Simulation summary

With DFT (r2SCAN), we obtain for the (331) surface of CuFeCr4S8 (F-43m) (ending in Cr (out of 3 Cr) over half a plane of S, Cu, half a plane of S and 2 S, from the bulk band edges) an ionization potential of 4.61 eV.